First-principles data

At the HISS level, substitutional carbon on the silicon site in the vicinity of the polar-face 4H-SiC/SiO₂ interface (5.2 Å into the amorphous SiO2 from interface 2, the C face, (000-1), of 4H-SiC against SiO2, at a site bonded to 4 O) (remark: one site in one model; the same calculation in HSE06 missed its lab check) shows a thermodynamic transition level ε(+1/0) relative to the 4H-SiC valence band maximum of 0.06 eV.